{"compound": "NbW2MoS8", "space_group": "Pmm2", "system": "neutral W vacancy (site 1 of 2), 24-atom cell", "method": "GFN1-xTB (tight binding)", "mean density of states in a window of roughly ±0.4 eV centred on E_F [states/eV per atom]": 0.542}
{"compound": "tetragonal SrAgO2", "space_group": "P4/mmm, #123", "method": "optB88-vdW", "mean density of states in a window of roughly ±0.4 eV centred on E_F [states/eV per atom]": 0.151}
{"compound": "monoclinic Sr2Cu2SiGe3", "space_group": "Pm, #6", "method": "GAM", "mean density of states in a window of roughly ±0.4 eV centred on E_F [states/eV per atom]": 0.350}
{"compound": "trigonal Ni5AuCu2In4", "space_group": "P3m1, #156", "method": "HSE06", "mean density of states in a window of roughly ±0.4 eV centred on E_F [states/eV per atom]": 0.353}
{"compound": "triclinic MoReSn2S8", "space_group": "P1, #1", "system": "Sb replacing Sn (site 1 of 2), 1 out of 6", "method": "optB88-vdW", "mean density of states in a window of roughly ±0.4 eV centred on E_F [states/eV per atom]": 0.332}
{"compound": "tetragonal SrMo2Si2C", "space_group": "P4/mmm, #123", "system": "P replacing C, 1 out of 4", "method": "HSE06", "mean density of states in a window of roughly ±0.4 eV centred on E_F [states/eV per atom]": 0.316}
{"compound": "cubic CrMnCoSi", "space_group": "F-43m, #216", "system": "neutral Mn-on-Si antisite defect, 32 atoms per supercell", "method": "r²SCAN", "remark": "doubtful: the cells may be in different spin or electronic states, so their differences needn't come from the stated change", "mean density of states in a window of roughly ±0.4 eV centred on E_F [states/eV per atom]": 0.502, "spin polarization near the Fermi level [%]": 25.85, "net μ_spin per cell [μ_B]": 42.94, "largest atomic spin magnetic moment [μ_B]": 3.549}
{"compound": "Pd2In", "space_group": "Pnma", "system": "Au substituting for Pd (site 1 of 2), 1 in 16", "method": "LDA", "mean density of states in a window of roughly ±0.4 eV centred on E_F [states/eV per atom]": 0.379}
{"compound": "Ta2RhC", "space_group": "R-3m", "method": "LDA", "mean density of states in a window of roughly ±0.4 eV centred on E_F [states/eV per atom]": 0.560}
{"compound": "monoclinic La4InGe", "space_group": "P21/m, #11", "method": "HSEsol", "mean density of states in a window of roughly ±0.4 eV centred on E_F [states/eV per atom]": 0.830}
{"compound": "orthorhombic Ca4Co8Ga11Ge", "space_group": "Imm2, #44", "method": "LDA", "mean density of states in a window of roughly ±0.4 eV centred on E_F [states/eV per atom]": 0.665}
{"compound": "orthorhombic Y2Pt3ZnGa4", "space_group": "C222, #21", "system": "Ni replacing Pt (4-fold site), 1 out of 9", "method": "GGA-PBEsol", "mean density of states in a window of roughly ±0.4 eV centred on E_F [states/eV per atom]": 0.493}